B2GP-PLYP-D3(BJ)//ωB97X-D3(BJ) predicts that the formation of MgBr₂⁺, MgBr₂ and 2 outgoing electrons by electron impact on gas-phase [MgBr₂]2 (remark: not checked against measurements) has a thermodynamic threshold energy at 0 K of 12.12 eV.

r²SCAN predicts that an O atom (bonded to 1 In, 1 Ga and 1 Zn; 3.46 Å from the defect) at an O vacancy holding two H (charge 0; as two H on metals; the missing O was bonded to 2 In and 1 Ga; nearest metals Ga at 1.9 Å, In at 2.0 Å, In at 2.5 Å, Zn at 3.1 Å and Ga at 3.4 Å) in amorphous InGaZnO₄ cooled from the melt at 3 K/ps (remark: such values missed their lab check; a learned potential made the glass) has a ¹⁷O quadrupole coupling constant (C_Q) of 3.45 MHz and a quadrupolar asymmetry of 0.79.

transition-state theory on r2SCAN+rVV10 gives the reaction O-H* + RuCp2 → O-Ru(C5H5)* + CpH (RuCp2 = bis(cyclopentadienyl)ruthenium) on Cu₂O(100) with 5.6×10¹⁴ cm⁻² bridging OH (copper native oxide model) (at a gas pressure of 10 Pa, in a 1.43 nm² simulation cell) (remark: this method missed its lab check on sticking probabilities; with estimated vibrations) a base-10 logarithm of the per-site net rate in s⁻¹ at 150 °C, assuming no competing reactions of -13.7, a base-10 logarithm of the per-site net rate in s⁻¹ at 250 °C, assuming no competing reactions of -11.0, a base-10 logarithm of the per-site net rate in s⁻¹ at 350 °C, assuming no competing reactions of -9.2 and a base-10 logarithm of the per-site net rate in s⁻¹ at 450 °C, assuming no competing reactions of -7.8.

LDA gives sphalerite-structure AlN:La (8.33 at.% of cations) (stress-free, Al₄₄La₄N₄₈ SQS supercell, one configuration) (remark: not checked against measurements) a relative energy (wurtzite phase = 0) of 89.9 meV per formula unit.

RPBE//rev-vdW-DF2 predicts that SiI/NbSi₂(10-12) (Si-terminated) (remark: the same calculation in rev-vdW-DF2 missed its lab check; a pose with a barely broken bond is lower; some starts fell apart, so it may be short-lived) has a formation energy taking SiH₄(g), HI(g) and H₂(g) as reference states of -1.21 eV.

scalar-relativistic ωB97M-V gives a two-atom system of uncharged Ge and Re in free space (energies in the center-of-mass system, collision at zero impact parameter, lowest state found) (remark: not checked against measurements) a minimum interatomic separation R_min in a collision at 300 eV of 0.893 angstrom, a minimum interatomic separation R_min in a collision at 1000 eV of 0.666 angstrom and a minimum interatomic separation R_min in a collision at 3000 eV of 0.492 angstrom.

r2SCAN+rVV10 gives a free-standing (110) film of 4 cation layers cut from polar orthorhombic (Pca21) Hf0.5Zr0.5O2 (polar axis c, Hf and Zr in alternate planes, bare) (remark: not checked against measurements; the k-mesh can miss a band edge) an average ionization potential of the two surfaces of 6.01 eV, an E_vac − E_CBM averaged over both faces of 1.90 eV and a computed band gap (counting any surface states) of 4.1 eV.

ωB97X-D3(BJ) gives gaseous GaFCl⁻ (singlet, anion of: chlorofluorogallium) a harmonic frequency ω_1 (of 3 modes, lowest first) of 155 cm⁻¹, a harmonic frequency ω_2 (of 3 modes, lowest first) of 248 cm⁻¹ and a harmonic frequency ω_3 (of 3 modes, lowest first) of 506 cm⁻¹.

r²SCAN gives the Pd3Si-terminated Fe2P-type Pd2Si(0001) / 2.8 O atoms per nm² / Pd3Si2-terminated Fe2P-type Pd2Si(0001) junction (listed from the bottom up, close-packed rows parallel, the two leads aligned) (remark: this method missed its lab check; an idealized interface; the parted faces rebuild; a lower structure may exist) a work of separation W_sep at the weakest plane of 2.53 J m⁻².

HSE06 + transition-state theory with a kT/h prefactor predicts that an O vacancy near the interface of amorphous Al2O3 on amorphous In3GaZn2O8 (6.6 Å into the amorphous In3GaZn2O8 from interface 2, total charge +2, reaction: H in the O vacancy + H on a nearby anion → the vacancy + H2) (remark: one path at one site in one model; not checked against measurements) has a log10 of the zero-point-energy-corrected forward reaction frequency in Hz (s⁻¹) at 125 °C of -4.0 and a log10 of the zero-point-energy-corrected forward reaction frequency in Hz (s⁻¹) at 400 °C of 3.1.

r²SCAN predicts that substitutional Mo on the Ta site in amorphous Ni₅₀Ta₅₀ (averaged over the different sites) (remark: not checked against measurements; a learned potential made the glass; only 2 sites gave a value) has a substitution energy relative to bulk Mo and bulk Ta of 0.09 eV.

transition-state theory with Eckart tunneling on r2SCAN-D4//ωB97X-D3(BJ) predicts that the vapor-phase conversion of IrF₆ and Al(CH₃)₃ into Ir(CH₃)F₅ and Al(CH₃)₂F by exchange of ligands (remark: not checked against measurements; in ωB97M-V at 300 °C it's limited by collisions, so only an upper bound; overstated, as the saddle lies below the reactants; the pair may be trapped as a complex; strong spin-orbit coupling is left out) has a log10(k_∞/cm³ molecule⁻¹ s⁻¹) at 100 °C of -9.5, a log10(k_∞/cm³ molecule⁻¹ s⁻¹) at 200 °C of -9.5, a log10(k_∞/cm³ molecule⁻¹ s⁻¹) at 300 °C of -9.4 and a log10(k_∞/cm³ molecule⁻¹ s⁻¹) at 400 °C of -9.4.

r2SCAN+rVV10 gives a shorted capacitor of tetragonal (P4mm) PbTiO3 (001) between Pt(001) electrodes (13 cation planes thick, ending in PbO, fcc Pt strained to fit the film, abrupt single-domain model) (remark: this method missed its lab check; includes any change in the interface's bonding) a change in the interfacial barrier E_C − E_F on ferroelectric switching (P away from minus toward the electrode) of 0.35 eV, a thick-film-scaled change in the interfacial barrier E_C − E_F on ferroelectric switching (P away from minus toward the electrode) of 0.36 eV and a screening length λ_eff of 0.018 angstrom.

r2SCAN+rVV10 predicts that monoclinic (P21/c) HfO2 with Al on 6.25% of the cation sites, Si on 3.12% of the cation sites and compensating vacancies on 1.56% of the O sites (stress-free, one quasi-random Hf29Al2SiO63 cell) has an effective coordination of Al atoms of 5.3, a mean bond length around Al of 1.930 angstrom, an effective coordination of Hf atoms of 6.4, a mean bond length around Hf of 2.110 angstrom, an effective coordination of Si atoms of 4.0 and a mean bond length around Si of 1.673 angstrom.

HISS predicts that a regular O atom near the interface of amorphous Al2O3 on β-Ga2O3(-201) (3.4 Å into the amorphous Al2O3 from interface 1, total charge +1, reaction: O-H → H on another O, sought towards the channel's middle) (remark: one path at one site in one model; the reactants have a lower arrangement; not checked against measurements) has a barrier for the forward reaction of 0.29 eV and a ΔE = E_final − E_initial of 0.17 eV.

PBEsol ΔSCF on r2SCAN geometries gives a B–As defect pair (B_{Ge}–As_{Ge}) in Ge-I (at the measured lattice, charge 0, atom: B with 3 Ge at 2.15 Å and 1 As at 2.18 Å, part of the defect) (remark: such values missed their lab check, which had only other elements; one k-point can split like atoms by about 0.3 eV) a B 1s core-level shift with respect to B_Ge in the -1 charge state of 0.59 eV.

harmonic transition-state theory on rev-vdW-DF2 gives cyclo[CH(SiI₂)CHCHCHCH]* → (Cp)* + SiI₂* on RhSi(011) (Si termination, structure type MnP, b < a < c) (remark: this method missed its lab check on barriers) a log10 k_fwd (s⁻¹) at 200 °C of 3.1, a log10 k_fwd (s⁻¹) at 300 °C of 4.9, a log10 k_fwd (s⁻¹) at 400 °C of 6.2 and a log10 of the reverse rate coefficient in s⁻¹ per surface site at 300 °C, for unit coverages of the reacting species of 9.2.

LDA gives polar orthorhombic (space group No. 29) ZrO₂ co-substituted with Al (3.12% of cation sites) and Gd (3.12% of cation sites) plus compensating O-site vacancies (1.56% of O sites) (no applied stress, one quasirandom Zr₃₀AlGdO₆₃ supercell, single-domain homogeneous reversal by way of the T phase (P4_2/nmc)) (remark: the same calculation in r2SCAN+rVV10 missed its lab check; real films switch at far lower fields) an intrinsic coercive field from the maximum slope of the switching path, forward of 8.6 MV/cm and an intrinsic coercive field from the maximum slope of the switching path, backward of 9.0 MV/cm.

r2SCAN+rVV10 gives zinc-blende-type Zn₀.₆₇Mg₀.₃₃O alloyed with Y, with cation-site fractions of 8.33% Y and 4.17% compensating vacancies (stress-free, Zn₂₆Mg₁₆Y₄O₄₈ SQS supercell, one configuration) (remark: not checked against measurements) a unit-cell edge length a of 4.573 angstrom.

rev-vdW-DF2 on r2SCAN+rVV10 geometries predicts that one cobalt atom on free-standing graphene with a six-atom hole (one ring) whose 6 rim atoms each carry one fluorine atom (remark: not checked against measurements; a trap on the path costs more to leave) has a barrier to cross the sheet from its landing position of 0.90 eV.

HSE06 on r2SCAN geometries predicts that an In atom (neighbours O at 2.19, 2.19, 2.20, 2.21, 2.29 and 2.30 Å; nearest metal Zn at 2.85 Å; 3.41 Å from the defect) at interstitial H (charge 0; as H on metal; nearest metals Zn at 1.9 Å, Zn at 2.2 Å, Zn at 2.7 Å, Zn at 2.7 Å and Zn at 2.9 Å) in amorphous In-Zn oxide (In:Zn = 1:3) (remark: a learned potential made the glass; this method's Ga and In couplings were 30 to 70% too small in two measured radicals; the isotropic part lacks core polarization; this form is never the stable one in HSE06) has an isotropic hyperfine constant A_iso of ¹¹⁵In of -40.9 MHz, a ¹¹⁵In A-tensor principal value (smallest by absolute value) of -40.2 MHz, a principal ¹¹⁵In hyperfine coupling constant of intermediate magnitude of -40.9 MHz and a strongest principal hyperfine coupling to the indium-115 nucleus of -41.8 MHz.

r2SCAN+rVV10 predicts that HfCp(NMe2)3 adsorbed on amorphous SiO2 with 2.1 OSiMe3 and 2.1 OH per nm² (molecular adsorption, coverage 0.69 nm⁻²) (remark: one small patch, and a learned potential made the glass; the surface is metastable, as it has a lower form) has a shortest adsorbate-surface H(ads)···O(surf) contact (non-bonded) of 2.32 angstrom, a largest Hf-C bond length change, adsorbed minus free molecule of 0.041 angstrom, a largest Hf-N bond length change, adsorbed minus free molecule of 0.012 angstrom and a largest C-H bond length change, adsorbed minus free molecule of -0.011 angstrom.

r²SCAN predicts that an O atom (bonded to 1 In, 1 Ga and 2 Zn; to 1 In, 1 Ga and 1 Zn without the defect; 3.84 Å from the defect) at interstitial H (charge +1; as a hydroxyl; nearest metals Zn at 2.3 Å, Zn at 2.5 Å, Ga at 2.5 Å, In at 2.9 Å and Ga at 3.0 Å) in a-InGaZnO (In:Ga:Zn = 1:1:2) (remark: not checked against measurements; a learned potential made the glass; without the cell's charged background, about 0.2 eV higher per unit of positive charge; with the core hole its sign may differ) has an O 1s BE shift (initial state only) vs. mean O BE of the defect-free film of 0.73 eV and an initial-state ΔBE(O 1s) vs. the same atom without the defect of 0.92 eV.

LAK on r2SCAN geometries predicts that an In atom (neighbours O at 2.06, 2.15, 2.19, 2.19, 2.33 and 2.60 Å; nearest metal Ga at 3.02 Å; 4.52 Å from the defect) at an O vacancy (charge +1; the missing O was bonded to 3 In and 1 Ga; nearest metals Ga at 1.8 Å, In at 2.4 Å, In at 2.4 Å, In at 2.5 Å and Ga at 3.6 Å) in a-InGaZnO (In:Ga:Zn = 2:1:2) (remark: a learned potential made the glass; this form is never the stable one in HSE06) has a s-orbital spin population in the atom's PAW sphere of 0.003 electrons, a l = 1 projected spin population in the atom's PAW augmentation sphere of 0.000 electrons and a d component of the site-projected spin magnetisation (PAW sphere) of 0.000 electrons.